DFT results

When the SrIn5 (10-10) surface (space group P6/mmm, #191) (slab thickness = 17.9 Å) is calculated with PBEsol, the surface energy is 0.72 J/m².